Computed values

beta-Nb₂C(101̄0) surface (P3̄1m, #162), 20.2 Å film
functional: vdW-DF3-opt1
work function: 3.9 eV

CaIrPtSi2 (Cmme), Ag substituting for Ir, 1 in 6
functional: DFT (r2SCAN)
DOS within ~0.4 eV of EF: 0.343 states/eV per atom

TlScGeCl₆(112̄0) surface (P312, #149), 6.7 Å film
functional: DFT (LDA)
electron affinity: 3.7 eV

TiZrTe₄ (P2/m, #10), substitutional Fe impurity at the Ti site (Fe_Ti), 1 in 4
functional: DFT (LDA)
remark: doubtful: it includes the strain energy of another functional's geometry
energy of substitution: 3.1 eV

GaCdSbSe(112̄0) surface (R3m, #160), 19.4 Å film
functional: vdW-DF3-opt2
IP: 5.0 eV

Sn₃Pd₂RhY₂La(010) surface (Amm2, #38), 19.4 Å film
functional: DFT-PBEsol
surface energy γ: 1.4 J/m²

RhNb₃ (Pm3̄n, #223), substitutional Sc impurity at the Nb site (Sc_Nb), 1 in 24
functional: DFT (r2SCAN)
energy of substitution: 0.1 eV

MgHgZn2Se3S (Cm)
functional: SevenNet-l3i5 (machine-learned potential)
Hill shear modulus: 17.35 GPa
Hill-averaged Young's modulus: 46.70 GPa
Γ-point frequency of the computational cell's topmost phonon branch: 326.9 cm⁻¹
excess enthalpy over a mechanical mixture of Cm MgHgZn₂Se₄ and Cm MgHgZn₂S₄: -9.039 meV atom⁻¹
ν_VRH: 0.346
longitudinal wave velocity of the polycrystalline aggregate: 3.790 km/s